[OFR2] monoclinic NbWMo (C2/m), at 16 gigapascals (remark: doubtful: the average over energy may be far from the value at the Fermi level itself, and can even change the other way): N(E) within ~0.2 eV of E_F = 0.469 states/eV per atom
[rev-vdW-DF2] rhombohedral Nb2SiSe2 (R-3m): N(E) within ~0.2 eV of E_F = 0.448 states/eV per atom
[DFT (PBEsol)] cubic Rb2MnFeC6N6 (Fm-3m), using the Cs2MnFeC6N6 cell parameters: c44 = 4.81 GPa, maximum atom-resolved spin moment = 0.806 μ_B, isotropic Poisson ratio (VRH) = 0.356
[vdW-DF2] HgZn4S3Se2 (Imm2) (remark: doubtful: it includes the strain energy of another functional's geometry): formation energy per atom = -0.65 eV atom⁻¹